DFT results

Task: estimate the r2SCAN+rVV10 result for a Hf atom (bonded to 4 Cl, and to O and F of the surface) of intact adsorbed HfCl4 on fluorine-terminated m-HfO2(001) with a bridging F density of 7.6 nm⁻² (0.95 nm⁻² coverage) (remark: one of several forms of this termination; the surface is metastable, as it has a lower form).
Answer: shortest Hf-Cl bond distance 2.30 Å, longest Hf–Cl bond length 2.51 Å, adsorbate–substrate bond distance d(Hf–O) 2.06 Å, adsorbate–substrate bond distance d(Hf–F) 2.49 Å and perpendicular height above the outermost heavy atom of the adsorbate-free substrate 1.7 Å

Task: estimate the r2SCAN+rVV10 result for a Hf atom (in Cl3Hf; bonded to 3 Cl, and to 2 O of the surface) of the adsorbed product of the step HfCl4 → HfCl3* + Cl* on clean h-La2O3(0001) surface (0.83 nm⁻² coverage) (remark: the product may have lower forms).
Answer: shortest Hf-Cl bond distance 2.38 Å, longest Hf–Cl bond length 2.63 Å, shortest Hf–O_surf bond distance 1.91 Å, maximum bond length r_max(Hf–O_surf) 1.99 Å and perpendicular height above the outermost heavy atom of the adsorbate-free substrate 2.0 Å

Q: What does r2SCAN+rVV10 give for a Hf atom (in Cl3Hf; bonded to 3 Cl, and to 2 Si of the surface) of reacted HfCl4 (split into Cl3Hf (on Si) and Cl (on Si)) on bare Si(111), with adatoms and rest atoms (2×2) (0.65 nm⁻² coverage) (remark: the real surface's full reconstruction is left out; other products may be lower)?
A: The shortest Hf-Cl bond distance is 2.30 Å, the longest Hf–Cl bond length is 2.37 Å, the shortest Hf–Si_surf bond distance is 2.72 Å, the maximum bond length r_max(Hf–Si_surf) is 2.83 Å and the perpendicular height above the outermost heavy atom of the adsorbate-free substrate is 1.7 Å.

Q: What does r2SCAN+rVV10 give for a Hf atom (bonded to 4 Cl, and to 2 Ru of the surface) of intact adsorbed HfCl4 on clean Ru(0001) surface (0.99 nm⁻² coverage)?
A: The shortest Hf-Cl bond distance is 2.34 Å, the longest Hf–Cl bond length is 2.52 Å, the shortest Hf–Ru_surf bond distance is 2.54 Å, the maximum bond length r_max(Hf–Ru_surf) is 3.05 Å and the perpendicular height above the outermost heavy atom of the adsorbate-free substrate is 2.4 Å.

Task: estimate the r2SCAN+rVV10 result for a Hf atom (in Cl3Hf; bonded to 3 Cl, and to O of the surface) of the adsorbed product of the step O-H* + HfCl4 → O-HfCl3* + HCl on Si0.5Ge0.5(100) surface with OH bound to the Si atom and H to the Ge atom of each dimer, on alternating sides of the row (0.82 nm⁻² coverage) (remark: one random arrangement of the alloy; the product may have lower forms).
Answer: shortest Hf-Cl bond distance 2.31 Å, longest Hf–Cl bond length 2.33 Å, adsorbate–substrate bond distance d(Hf–O) 1.88 Å and perpendicular height above the outermost heavy atom of the adsorbate-free substrate 1.6 Å

Task: estimate the r2SCAN+rVV10 result for a Hf atom (in Cl3Hf; bonded to 3 Cl, and to 2 O of the surface) of the adsorbed product of the step HfCl4 → HfCl3* + Cl* on clean β-Ga2O3(010) slab (0.73 nm⁻² coverage) (remark: the surface is metastable, as it has a lower form; the product may have lower forms).
Answer: shortest Hf-Cl bond distance 2.31 Å, longest Hf–Cl bond length 2.62 Å, shortest Hf–O_surf bond distance 1.87 Å, maximum bond length r_max(Hf–O_surf) 2.02 Å and perpendicular height above the outermost heavy atom of the adsorbate-free substrate 1.6 Å

Q: What does r2SCAN+rVV10 give for a Hf atom (in Cl3Hf; bonded to 3 Cl, and to 2 O of the surface) of the adsorbed product of the step O-H* + HfCl4 → O-HfCl3* + HCl on In2O3(111) (bixbyite, hydroxylated, bridging OH: 3.4 nm⁻²) (0.56 nm⁻² coverage) (remark: the product may have lower forms)?
A: The shortest Hf-Cl bond distance is 2.35 Å, the longest Hf–Cl bond length is 2.43 Å, the shortest Hf–O_surf bond distance is 1.93 Å, the maximum bond length r_max(Hf–O_surf) is 2.13 Å and the perpendicular height above the outermost heavy atom of the adsorbate-free substrate is 1.6 Å.